Crystal  Space group  Case  Theory  Cell length a [angstrom]  b-axis lattice constant [angstrom]  Length of lattice vector c [angstrom]  Mean shortest interatomic distance from the doping site [angstrom]  Volume change per atom [%]
Ba₂HfS₄  P2₁/m, no. 11  P_S (site 1 of 3), 1 in 16  r2SCAN  7.266  7.039  8.889  2.495  0.394